Calculated properties

Ge1 Ni1 Ti1 (Pnma)
functional: HSE06+SOC
intrinsic σ/τ along c at 300 K: 15 ×10¹⁸ per Ω m s
intrinsic σ/τ along c at 600 K: 20 ×10¹⁸ per Ω m s
intrinsic σ/τ along c at 900 K: 26 ×10¹⁸ per Ω m s

Ag1 Br5 Pb2 (C2/c)
functional: r²SCAN+SOC
relaxation-time-normalized electrical conductivity of the undoped crystal at 900 K: 0.00024 ×10¹⁸ per Ω m s

L12 Pd3Sn (Pm-3m)
functional: r²SCAN+SOC
remark: The undoped crystal's own electrons and holes change the coefficient by 10 μV/K or more up to 10²¹ per cm³ at 300 K, up to 10²¹ at 600 K and up to 10²¹ at 900 K, and the second set's often at heavier doping and lower temperature too. Those values hang on the overlap, and on giving electrons and holes the same relaxation time
relaxation-time-normalized electrical conductivity of the undoped crystal at 300 K: 94 ×10¹⁸ per Ω m s
relaxation-time-normalized electrical conductivity of the undoped crystal at 600 K: 90 ×10¹⁸ per Ω m s
relaxation-time-normalized electrical conductivity of the undoped crystal at 900 K: 91 ×10¹⁸ per Ω m s

As3 P1 Si2 Zn2 (C2)
functional: HSE06+SOC
relaxation-time-normalized electrical conductivity of the undoped crystal at 900 K: 0.00014 ×10¹⁸ per Ω m s